compound & symmetry & system & method & remark & substitution energy [eV] \\
\hline
hexagonal MoSi2 & - & Pd_{Si} center, 1 in 18 & PET-OMat-S (machine-learned potential) & - & 0.6 \\
Hf3Ge2 & P4/mbm & Ca substituting for Hf (4-fold site), 1 in 18 & rev-vdW-DF2 & doubtful: it includes the strain energy of another functional's geometry & 1.4 \\
NaBaScSi2O7 & P21/m & N_{O} center (site 1 of 5), 1 in 14 & SevenNet-0 (machine-learned potential) & - & 5.1 \\
Ba4PdP2 & I-42d & Cu_{Pd} center, 1 in 4 & LDA & doubtful: it includes the strain energy of another functional's geometry & 1.1 \\
MoTe2 & - & Al_{Mo} center in a sheet, 1 in 12 & MACE-MPA-0 (machine-learned potential) & - & 1.5 \\
D019 Ti3In & P63/mmc & Al substituting for Ti, 1 in 18 & PBEsol & - & -0.2 \\
T′-La2CuO4 & I4/mmm & Ge substituting for O (6-fold site), 1 in 20 & r²SCAN & - & 4.0 \\
Al2C & P-3m1 & Pb_{Al} center, 1 in 18 & LDA & doubtful: it includes the strain energy of another functional's geometry & 2.7 \\